Calculated properties

At the r2SCAN+D3(BJ)-ATM level, ordered LaIn0.5Ga0.5 (110) (space group Fm-3m, no. 225) (d_slab = 16.2 Å) shows a surface energy of 1.0 J/m2. At the HSE06 level, PtPdLa4N4 (space group Cmmm, no. 65) shows a computed band gap of 0.4 eV. According to r2SCAN, Fe_Cu (site 2 of 2) in Al9Cu2Ag2Ni2 (space group P3m1, no. 156) (1 out of 6) has a lattice constant a of 4.159 Å, a lattice constant c of 15.15 Å, a mean distance from the doped site to its 11 nearest neighbours of 2.550 Å and a change in volume per atom of -0.370 %. At the PBEsol level, thallium nickelate (001) (space group Pnma, no. 62) (d_slab = 7.8 Å) shows a magnetic moment of 0.1 μB/atom.